DFT results

Task: estimate the SevenNet-0 (machine-learned potential) result for SnSb2Te4 in R-3m (remark: doubtful: it includes the strain energy of another functional's geometry).
Answer: formation enthalpy -0.2 eV atom⁻¹
Measurements on it find a formation enthalpy of -143.6 kJ/mol (298 K, EMF measurements).

Task: estimate the TPSS result for Au2InAs in Pmn21 (remark: doubtful: it includes the strain energy of another functional's geometry).
Answer: formation enthalpy 0.0 eV atom⁻¹

Task: estimate the r2SCAN meta-GGA result for Ti2HgC2 in P4mm.
Answer: formation enthalpy -0.1 eV atom⁻¹

Q: What does vdW-DF-cx give for Ti3GeO4 in Imm2 (remark: doubtful: it includes the strain energy of another functional's geometry)?
A: The formation enthalpy is -2.3 eV atom⁻¹.

Q: What does PET-OMat-S (machine-learned potential) give for TaZr2N3 in I4/mmm?
A: The formation enthalpy is -1.5 eV atom⁻¹.

Task: estimate the DFT-LDA result for HfSSe in P-3m1 (P-3m1 order with 12% unlike pairs) (remark: doubtful: it includes the strain energy of another functional's geometry).
Answer: formation enthalpy -1.5 eV atom⁻¹

Q: What does DFT (PBE) give for BaS3 in P-421m?
A: The formation enthalpy is -1.1 eV atom⁻¹.

Task: estimate the r²SCAN+D3(BJ)-ATM result for Ba3BAsO3 in P63/mmc (remark: doubtful: it includes the strain energy of another functional's geometry).
Answer: formation enthalpy -2.6 eV atom⁻¹

Q: What does optB88-vdW give for TaW2MoS8 in P3m1?
A: The formation enthalpy is -1.1 eV atom⁻¹.

Q: What does r2SCAN meta-GGA give for NbMo3S7Se in P3m1 (remark: doubtful: it includes the strain energy of another functional's geometry)?
A: The formation enthalpy is -1.0 eV atom⁻¹.

Task: estimate the MACE-MPA-0+D3(BJ) (machine-learned potential) result for Cs2CdSeSO6 in R-3m (R-3m ordering, 0% unlike pairs).
Answer: formation enthalpy -1.6 eV atom⁻¹

Q: What does AM05 give for CuAl2-type Ta2Ni (remark: doubtful: it includes the strain energy of another functional's geometry)?
A: The formation enthalpy is -0.2 eV atom⁻¹.

Task: estimate the DFT (PBEsol) result for Ge2ZrTiO6 in P4/mmm.
Answer: formation enthalpy -2.1 eV atom⁻¹

Task: estimate the DFT (PBE) result for Ba3Hf2ZrO9 in P-3m1 (remark: doubtful: it includes the strain energy of another functional's geometry).
Answer: formation enthalpy -3.3 eV atom⁻¹

Q: What does PET-OMat-S (machine-learned potential) give for TaTi2C2Si in P-6m2?
A: The formation enthalpy is -0.8 eV atom⁻¹.

Q: What does PET-OMat-S (machine-learned potential) give for Ta3Nb5C8 in P3m1?
A: The formation enthalpy is -0.2 eV atom⁻¹.